First-principles data

PBEsol gives InRh4ZrMg2 in P4/mmm a resistivity at 300 K of 7.0 μΩ cm.
r2SCAN gives GaW2 in Fmmm a volume of 15.4 Å³/atom.
LDA gives Cr4N in Cmmm (at 5 GPa) a density of states within about 0.2 eV of the Fermi level of 1.092 states/eV per atom.
r2SCAN gives Zn2AuMgSe4 in I-42m a density of 5.720 g/cm³, a mean distance to the nearest neighbour of 2.479 Å, a lattice constant a of 5.630 Å, a lattice constant c of 12.23 Å and a mean distance from the Au site to its 4 nearest neighbours of 2.581 Å.